r²SCAN+SOC predicts that tetragonal Sc$_{5}$Sb$_{4}$S in I4/mmm (remark: doubtful: it includes the strain energy of another functional's geometry) has a formation energy from the elements of -1.29 eV/atom.